Sn₂Ag₃La₂ (C2/m) was studied in DFT (r2SCAN), where its mean atoms-in-molecules (AIM) charge on La equals 1.46 e, its mean atoms-in-molecules (AIM) charge on Ag equals -0.52 e and its mean atoms-in-molecules (AIM) charge on Sn equals -0.68 e.